Formula; Case; Method; Remark; Result
regular Si-O bond in the near-interface region of SiO2 on the polar surfaces of the 4H polytype of SiC (model 4); 1.4 Å into the amorphous SiO2 from interface 1, the Si face, (0001), of 4H-SiC against SiO2, total charge 0, reaction: Si-O + H2 → Si-H + H-O; r²SCAN + harmonic transition-state theory; "one path at one site in one model; only H's modes are counted; no tunnelling; not checked against measurements"; "H/D KIE for the forward step at 125 °C 1.3; H/D KIE for the forward step at 400 °C 1.6; k_r,H/k_r,D at 125 °C 3.6; k_r,H/k_r,D at 400 °C 2.4"
oxygen vacancy near the HfSiO4/Si(001) interface; 0.9 Å into the amorphous HfSiO4 from interface 1, the upper (001) face of Si against HfSiO4, total charge 0, reaction: Si-Si + H2 → Si-H + H-Si; r²SCAN + harmonic transition-state theory; "one path at one site in one model; only H's modes are counted; no tunnelling; not checked against measurements"; "H/D KIE for the forward step at 125 °C 2.4; H/D KIE for the forward step at 400 °C 2.2; k_r,H/k_r,D at 125 °C 3.0; k_r,H/k_r,D at 400 °C 2.1"
near-interface Ge dangling bond with three Ge back-bonds at Al2O3/Ge(001); 0.6 Å into the Ge from interface 2, the lower (001) face of Ge against Al2O3, total charge +1, reaction: Ge-H → bare Ge + H in a nearby bond; r²SCAN + harmonic transition-state theory; "one path at one site in one model; a carrier stays in the bands, so the reacting atoms have another charge; only H's modes are counted; no tunnelling; not checked against measurements"; "H/D KIE for the forward step at 125 °C 2.1; H/D KIE for the forward step at 400 °C 1.7; k_r,H/k_r,D at 125 °C 1.6; k_r,H/k_r,D at 400 °C 1.5"
ordinary Ge–Ge bond in the vicinity of the Ge(001)/GeO2 interface; 1.1 Å into the Ge from interface 1, total charge 0, reaction: Ge-Ge + HCl → Ge-Cl + H-Ge; r²SCAN + harmonic transition-state theory; "one path at one site in one model; may include a change elsewhere in the stack; an end point may not be fully relaxed; only H's modes are counted; no tunnelling; not checked against measurements"; "H/D KIE for the forward step at 125 °C 2.7; H/D KIE for the forward step at 400 °C 1.9"